Simulation summary

According to r2SCAN+rVV10, SmTbNBr3 [C2/m, no. 12] has a me* (DOS) of 1.4 m_0, a CB effective density of states at 300 K of 4.4e+19 cm^-3, an energy separation to the next conduction band of 1.37 eV, an effective mass of holes of 2.5 m_0, a valence band DOS mass of 7.0 m_0 and an effective density of states in the valence band at 300 K of 4.7e+20 cm^-3.
At the r2SCAN meta-GGA level, SrAlB3O6F2 [P21/c, no. 14] shows a rigidity modulus of 36.0 GPa, a Young's modulus of 91.0 GPa, a Poisson's ratio of 0.26, a density of 3.15 g/cm³, a B of 58.7 GPa and an A^U of 2.5.
At the r2SCAN+U level, Bi2FeAlO6 [R3] shows a maximum sphere-projected spin moment of 3.95 μB.
At the r2SCAN meta-GGA level, Sr4HgTl3 [I4/mmm, no. 139] shows an ε2^inter(0.5 eV) of 57, an ε2^inter(0.75 eV) of 34, an ε2^inter(1 eV) of 27, an ε2^inter(1.25 eV) of 21, an ε2^inter(1.5 eV) of 14 and an ε2^inter(2 eV) of 6.2.
At the r2SCAN meta-GGA level, Y2MnRu3 [P63/mmc, no. 194] shows a L* of 81, a CIELAB a* of 0.00, a b* (CIELAB color) of 0.00 and a C* (CIELAB color) of 0.00.
At the HSE06 hybrid DFT level, CoSbO2Br [P21/m] shows a calculated minimum direct energy gap of 3.37 eV and a calculated band gap including spin-orbit coupling of 3.30 eV.
At the r2SCAN meta-GGA level, CaPdZn4 [F-43m] shows an average Bader charge of Ca of 1.32 e, an average Bader charge of Pd of -0.74 e and an average Bader charge of Zn of -0.14 e.
According to r2SCAN+U, Rb2KUBr8 [P2/m, no. 10] has a volume magnetization μ0M of 0.022 T.
At the r2SCAN+rVV10 level, La3CBi [Pm-3m, no. 221] shows a plasma energy ħω_p of 4.21 eV, a root-mean-square Fermi velocity of 5.13 ×10⁵ m/s and a resistivity–mean free path product (ρλ) of 14.6 ×10⁻¹⁶ Ω m².
At the r2SCAN+rVV10 level, Fr2HgSe [Fm-3m, no. 225] shows a calculated minimum direct energy gap of 2.10 eV, a calculated band gap including spin-orbit coupling of 1.71 eV and a calculated direct gap Eg,dir with spin-orbit coupling included of 1.87 eV.
At the r2SCAN meta-GGA level, AgAu15In4 [P4/mmm, no. 123] shows an unscreened free-carrier plasma energy ħω_p of 7.55 eV, a minimum unscreened plasma energy over polarizations of 7.04 eV, a negative of the ratio of the real to the imaginary part of the permittivity at 633 nm of 1.7, an opaque-surface solar absorptance α_sol of 21 %, a daylight transmission at 10 nm thickness of 39 % and a bandwidth of hyperbolic dispersion of 0.00 eV.
According to r2SCAN+rVV10, NaNpSe2 [R-3m, no. 166] has a me* of 0.40 m_0.
According to r2SCAN meta-GGA, Sc4BiP2 [Cmcm, no. 63] has a Bader volume averaged over Sc sites of 13.3 Å3, a Bader volume averaged over Bi sites of 41.3 Å3 and a Bader volume averaged over P sites of 29.2 Å3.
According to r2SCAN+rVV10, La4Sb2PN2 [C2/m, no. 12] has a formation energy from the elements of -1.43 eV/atom.
According to r2SCAN meta-GGA, V5Re4 [I4/mmm, no. 139] has a ρ × λ (worst axis) of 10.4 ×10⁻¹⁶ Ω m².
At the r2SCAN shifted to the HSE06 gap level, Mg2CrV3S8 [R-3m] shows a long-wavelength refractive index of 2.70, a high-frequency relative permittivity of 7.28, a n at 589 nm of 3.13, a birefringence in the long-wavelength limit of 0.231, a birefringence (λ = 589 nm) of 0.474 and a direct optical absorption onset E_onset at 1 μm⁻¹ of 1.91 eV.
According to r2SCAN+rVV10, Hg3OCl2 [P-1, no. 2] has a nearest-neighbour bond length d(Hg–O) of 2.00 Å and a nearest-neighbour bond length d(Hg–Cl) of 2.30 Å.
According to r2SCAN meta-GGA, K2LiOCl [P4/mmm, no. 123] has a splitting of the top two valence bands of 0.00 eV.
According to r2SCAN meta-GGA, Ta5Ga3B [P63/mcm, no. 193] has an ε2^inter(3 eV) of 15 and an ε2^inter(5 eV) of 12.
At the r2SCAN+rVV10 level, NaAc2TaS6 [R-3] shows a nearest-neighbour bond length d(Ta–S) of 2.43 Å, a nearest-neighbour bond length d(Na–S) of 2.67 Å and a nearest-neighbour bond length d(Ac–S) of 2.95 Å.
At the r2SCAN meta-GGA level, FrTl4F5 [C2/m, no. 12] shows a splitting of the top two valence bands of 0.16 eV.
At the r2SCAN+U level, CuAm2(SO4)2(TeO3)2 [P-1] shows a volume magnetization μ0M of 0.43 T.
According to r2SCAN meta-GGA, Ni5AlAs [P4/mmm, no. 123] has a single-crystal elastic constant C11 of 276 GPa, a single-crystal elastic constant C12 of 138 GPa, a single-crystal elastic constant C13 of 151 GPa, a single-crystal elastic constant C33 of 270 GPa, a single-crystal elastic constant C44 of 114 GPa and a single-crystal elastic constant C66 of 107 GPa.
According to r2SCAN meta-GGA, CoPt6Zn5 [Immm, no. 71] has a maximum sphere-projected spin moment of 2.22 μB.